{"formula": "m-hafnium(IV) oxide", "case": "W_Hf-Si_Hf pair, total spin moment of 2 μB in the 0 charge state and 1 μB in the -1 charge state, with a metastable structure in the -1 charge state", "xc": "HISS", "remark": "the host also self-traps holes; such values missed their lab check", "photon energy of vertical emission on hole capture at charge -1, if radiative [eV]": 4.72}
{"formula": "monoclinic gallium sesquioxide", "case": "Se_O, O site type: 3 × Ga at mean 1.91 Å, spin polarization 1 μB at q = +3 and 0 μB at q = +2", "xc": "HISS", "remark": "one charge is never the lowest (negative U); the host also self-traps holes; such values missed their lab check", "photon energy of vertical emission on hole capture at charge +2, if radiative [eV]": 0.10, "optical ionization energy (vertical) for hole detrapping from charge +3 [eV]": 2.58}
{"formula": "rutile (titanium(IV) oxide)", "case": "V_Ti, total spin moment of 0 μB in the -2 charge state and 1 μB in the -3 charge state, with a metastable structure in the -3 charge state", "xc": "DD-r2SCAN", "remark": "one charge is never the lowest (negative U); depends on the cell's size; the host also self-traps holes; such values missed their lab check", "photon energy of vertical emission on hole capture at charge -3, if radiative [eV]": 2.14, "optical ionization energy (vertical) for hole detrapping from charge -2 [eV]": 3.45}
{"formula": "ordered Hf0.5Zr0.5O2", "sg": "Pc, No. 7", "case": "Au_Hf, total spin moment of 1 μB in the -4 charge state and 0 μB in the -5 charge state, with a metastable structure in the -4 charge state", "xc": "DD-r2SCAN", "remark": "one charge is never the lowest (negative U); it has rearranged away from the named sites; an unsure charge correction; the host also self-traps holes; such values missed their lab check", "photon energy of vertical emission on hole capture at charge -5, if radiative [eV]": 2.95, "optical ionization energy (vertical) for hole detrapping from charge -4 [eV]": 5.18}